DFT results

SrRh2Ga2 in Fddd, p-type carriers; HSE06 + spin-orbit coupling; Seebeck coefficient at 900 K (doping 1e+18 per cm³): -46 μV/K; Seebeck coefficient at 900 K (doping 1e+19 per cm³): -35 μV/K; Seebeck coefficient at 900 K (doping 1e+20 per cm³): 68 μV/K; Seebeck coefficient at 900 K (doping 1e+21 per cm³): 141 μV/K
AgCu2VSe4 in P-42m, holes; HSE06 + spin-orbit coupling; Seebeck coefficient at 900 K (doping 1e+18 per cm³): 702 μV/K; Seebeck coefficient at 900 K (doping 1e+19 per cm³): 504 μV/K; Seebeck coefficient at 900 K (doping 1e+20 per cm³): 309 μV/K; Seebeck coefficient at 900 K (doping 1e+21 per cm³): 130 μV/K
Li3AlN2 in Ia-3, mobile electrons; HSE06 + spin-orbit coupling; Seebeck coefficient at 900 K (doping 1e+18 per cm³): -612 μV/K; Seebeck coefficient at 900 K (doping 1e+19 per cm³): -414 μV/K; Seebeck coefficient at 900 K (doping 1e+20 per cm³): -223 μV/K; Seebeck coefficient at 900 K (doping 1e+21 per cm³): -74 μV/K
AgVF6 in P42/mcm, p-type carriers; r2SCAN + spin-orbit coupling (remark: The undoped crystal's own electrons and holes change the coefficient by 10 μV/K or more up to 10¹⁹ per cm³ at 900 K, and the second set's often at heavier doping and lower temperature too. Those values hang on the gap, and on giving electrons and holes the same relaxation time. r2SCAN usually makes a gap too narrow. HSE06 gives these bands a gap of 2.40 eV; The holes are so heavy that they may hop rather than move in bands, which the calculation assumes); Seebeck coefficient at 900 K (doping 1e+18 per cm³): 588 μV/K; Seebeck coefficient at 900 K (doping 1e+19 per cm³): 628 μV/K; Seebeck coefficient at 900 K (doping 1e+20 per cm³): 450 μV/K; Seebeck coefficient at 900 K (doping 1e+21 per cm³): 252 μV/K
AgP3Se6 in C2, electrons; r2SCAN + spin-orbit coupling (remark: The undoped crystal's own electrons and holes change the coefficient by 10 μV/K or more up to 10¹⁸ per cm³ at 900 K, and the second set's often at heavier doping and lower temperature too. Those values hang on the gap, and on giving electrons and holes the same relaxation time. r2SCAN usually makes a gap too narrow. HSE06 gives these bands a gap of 1.38 eV); Seebeck coefficient at 900 K (doping 1e+18 per cm³): -593 μV/K; Seebeck coefficient at 900 K (doping 1e+19 per cm³): -470 μV/K; Seebeck coefficient at 900 K (doping 1e+20 per cm³): -279 μV/K; Seebeck coefficient at 900 K (doping 1e+21 per cm³): -113 μV/K
Sr6N2Te3 in I4/mmm, electrons; r2SCAN + spin-orbit coupling (remark: The undoped crystal's own electrons and holes change the coefficient by 10 μV/K or more up to 10¹⁸ per cm³ at 900 K, and the second set's often at heavier doping and lower temperature too. Those values hang on the gap, and on giving electrons and holes the same relaxation time. r2SCAN usually makes a gap too narrow. HSE06 gives these bands a gap of 1.59 eV); Seebeck coefficient at 900 K (doping 1e+18 per cm³): -558 μV/K; Seebeck coefficient at 900 K (doping 1e+19 per cm³): -443 μV/K; Seebeck coefficient at 900 K (doping 1e+20 per cm³): -249 μV/K; Seebeck coefficient at 900 K (doping 1e+21 per cm³): -75 μV/K
CdIn2GeAs4 in I-42m, holes; r2SCAN + spin-orbit coupling (remark: The undoped crystal's own electrons and holes change the coefficient by 10 μV/K or more up to 10¹⁸ per cm³ at 300 K, up to 10¹⁹ at 600 K and up to 10¹⁹ at 900 K, and the second set's often at heavier doping and lower temperature too. Those values, of which some even have their sign reversed, hang on the gap, and on giving electrons and holes the same relaxation time. r2SCAN usually makes a gap too narrow. HSE06 gives these bands a gap of 0.44 eV); Seebeck coefficient at 900 K (doping 1e+18 per cm³): -65 μV/K; Seebeck coefficient at 900 K (doping 1e+19 per cm³): 124 μV/K; Seebeck coefficient at 900 K (doping 1e+20 per cm³): 242 μV/K; Seebeck coefficient at 900 K (doping 1e+21 per cm³): 110 μV/K
BaAg2GeSeS3 in P1, p-type carriers; HSE06 + spin-orbit coupling; Seebeck coefficient at 900 K (doping 1e+18 per cm³): 536 μV/K; Seebeck coefficient at 900 K (doping 1e+19 per cm³): 339 μV/K; Seebeck coefficient at 900 K (doping 1e+20 per cm³): 158 μV/K
Zn2Ta2O7 in C2/m, mobile electrons; HSE06 + spin-orbit coupling; Seebeck coefficient at 900 K (doping 1e+18 per cm³): -688 μV/K; Seebeck coefficient at 900 K (doping 1e+19 per cm³): -490 μV/K; Seebeck coefficient at 900 K (doping 1e+20 per cm³): -294 μV/K; Seebeck coefficient at 900 K (doping 1e+21 per cm³): -120 μV/K
TlAlSiO4 in Pnma, mobile electrons; r2SCAN + spin-orbit coupling; Seebeck coefficient at 900 K (doping 1e+18 per cm³): -565 μV/K; Seebeck coefficient at 900 K (doping 1e+19 per cm³): -368 μV/K; Seebeck coefficient at 900 K (doping 1e+20 per cm³): -182 μV/K
CuPS3 in P42/mnm, holes; HSE06 + spin-orbit coupling; Seebeck coefficient at 900 K (doping 1e+18 per cm³): 794 μV/K; Seebeck coefficient at 900 K (doping 1e+19 per cm³): 596 μV/K; Seebeck coefficient at 900 K (doping 1e+20 per cm³): 398 μV/K; Seebeck coefficient at 900 K (doping 1e+21 per cm³): 206 μV/K
chalcopyrite BeGeN2, p-type carriers; HSE06 + spin-orbit coupling; Seebeck coefficient at 900 K (doping 1e+18 per cm³): 765 μV/K; Seebeck coefficient at 900 K (doping 1e+19 per cm³): 567 μV/K; Seebeck coefficient at 900 K (doping 1e+20 per cm³): 370 μV/K; Seebeck coefficient at 900 K (doping 1e+21 per cm³): 184 μV/K
cubic CsSnCl3, p-type carriers; r2SCAN + spin-orbit coupling (remark: The undoped crystal's own electrons and holes change the coefficient by 10 μV/K or more up to 10¹⁸ per cm³ at 900 K, and the second set's often at heavier doping and lower temperature too. Those values hang on the gap, and on giving electrons and holes the same relaxation time. r2SCAN usually makes a gap too narrow. HSE06 gives these bands a gap of 0.81 eV); Seebeck coefficient at 900 K (doping 1e+18 per cm³): 296 μV/K; Seebeck coefficient at 900 K (doping 1e+19 per cm³): 162 μV/K
NaGaCl4 in P212121, p-type carriers; r2SCAN + spin-orbit coupling (remark: The holes are so heavy that they may hop rather than move in bands, which the calculation assumes); Seebeck coefficient at 900 K (doping 1e+18 per cm³): 848 μV/K; Seebeck coefficient at 900 K (doping 1e+19 per cm³): 649 μV/K; Seebeck coefficient at 900 K (doping 1e+20 per cm³): 451 μV/K; Seebeck coefficient at 900 K (doping 1e+21 per cm³): 253 μV/K
La3MoN5 in I4/mcm, p-type carriers; r2SCAN + spin-orbit coupling (remark: The undoped crystal's own electrons and holes change the coefficient by 10 μV/K or more up to 10¹⁹ per cm³ at 900 K, and the second set's often at heavier doping and lower temperature too. Those values hang on the gap, and on giving electrons and holes the same relaxation time. r2SCAN usually makes a gap too narrow. HSE06 gives these bands a gap of 1.48 eV); Seebeck coefficient at 900 K (doping 1e+18 per cm³): 378 μV/K; Seebeck coefficient at 900 K (doping 1e+19 per cm³): 565 μV/K; Seebeck coefficient at 900 K (doping 1e+20 per cm³): 383 μV/K; Seebeck coefficient at 900 K (doping 1e+21 per cm³): 187 μV/K
Ca2Sb2O2Se3 in C2/m, p-type carriers; HSE06 + spin-orbit coupling; Seebeck coefficient at 900 K (doping 1e+18 per cm³): 189 μV/K; Seebeck coefficient at 900 K (doping 1e+19 per cm³): 326 μV/K; Seebeck coefficient at 900 K (doping 1e+20 per cm³): 169 μV/K
Cu2HgSnTeSe3 in Cm, mobile electrons; r2SCAN + spin-orbit coupling (remark: The undoped crystal's own electrons and holes change the coefficient by 10 μV/K or more up to 10¹⁹ per cm³ at 300 K, up to 10¹⁹ at 600 K and up to 10²⁰ at 900 K, and the second set's often at heavier doping and lower temperature too. Those values hang on the overlap, and on giving electrons and holes the same relaxation time. r2SCAN can close a real gap); Seebeck coefficient at 900 K (doping 1e+18 per cm³): -46 μV/K; Seebeck coefficient at 900 K (doping 1e+19 per cm³): -55 μV/K; Seebeck coefficient at 900 K (doping 1e+20 per cm³): -99 μV/K
stephanite (Ag5SbS4), mobile electrons; r2SCAN + spin-orbit coupling (remark: The undoped crystal's own electrons and holes change the coefficient by 10 μV/K or more up to 10¹⁸ per cm³ at 900 K, and the second set's often at heavier doping and lower temperature too. Those values hang on the gap, and on giving electrons and holes the same relaxation time. r2SCAN usually makes a gap too narrow. HSE06 gives these bands a gap of 1.54 eV); Seebeck coefficient at 900 K (doping 1e+18 per cm³): -517 μV/K; Seebeck coefficient at 900 K (doping 1e+19 per cm³): -343 μV/K; Seebeck coefficient at 900 K (doping 1e+20 per cm³): -183 μV/K; Seebeck coefficient at 900 K (doping 1e+21 per cm³): -79 μV/K
BaWO4 in Cmcm, mobile electrons; HSE06 + spin-orbit coupling; Seebeck coefficient at 900 K (doping 1e+18 per cm³): -668 μV/K; Seebeck coefficient at 900 K (doping 1e+19 per cm³): -470 μV/K; Seebeck coefficient at 900 K (doping 1e+20 per cm³): -284 μV/K; Seebeck coefficient at 900 K (doping 1e+21 per cm³): -141 μV/K
CuZn2AlSe4 in I-42m, mobile electrons; HSE06 + spin-orbit coupling; Seebeck coefficient at 900 K (doping 1e+18 per cm³): -396 μV/K; Seebeck coefficient at 900 K (doping 1e+19 per cm³): -208 μV/K; Seebeck coefficient at 900 K (doping 1e+20 per cm³): -72 μV/K
Ba2Ag2HfSe5 in C2/m, p-type carriers; r2SCAN + spin-orbit coupling (remark: The undoped crystal's own electrons and holes change the coefficient by 10 μV/K or more up to 10¹⁸ per cm³ at 600 K and up to 10¹⁹ at 900 K, and the second set's often at heavier doping and lower temperature too. Those values, of which some even have their sign reversed, hang on the gap, and on giving electrons and holes the same relaxation time. r2SCAN usually makes a gap too narrow. HSE06 gives these bands a gap of 0.85 eV); Seebeck coefficient at 900 K (doping 1e+18 per cm³): -22 μV/K; Seebeck coefficient at 900 K (doping 1e+19 per cm³): 218 μV/K; Seebeck coefficient at 900 K (doping 1e+20 per cm³): 194 μV/K; Seebeck coefficient at 900 K (doping 1e+21 per cm³): 88 μV/K
Nb2Rh2InSb in I-42d, holes; HSE06 + spin-orbit coupling; Seebeck coefficient at 900 K (doping 1e+18 per cm³): 410 μV/K; Seebeck coefficient at 900 K (doping 1e+19 per cm³): 414 μV/K; Seebeck coefficient at 900 K (doping 1e+20 per cm³): 234 μV/K; Seebeck coefficient at 900 K (doping 1e+21 per cm³): 94 μV/K
B3 BeTe, p-type carriers; r2SCAN + spin-orbit coupling; Seebeck coefficient at 900 K (doping 1e+18 per cm³): 595 μV/K; Seebeck coefficient at 900 K (doping 1e+19 per cm³): 398 μV/K; Seebeck coefficient at 900 K (doping 1e+20 per cm³): 212 μV/K; Seebeck coefficient at 900 K (doping 1e+21 per cm³): 82 μV/K
Mg(AsF6)2 in P-1, mobile electrons; r2SCAN + spin-orbit coupling; Seebeck coefficient at 900 K (doping 1e+18 per cm³): -628 μV/K; Seebeck coefficient at 900 K (doping 1e+19 per cm³): -430 μV/K; Seebeck coefficient at 900 K (doping 1e+20 per cm³): -237 μV/K; Seebeck coefficient at 900 K (doping 1e+21 per cm³): -77 μV/K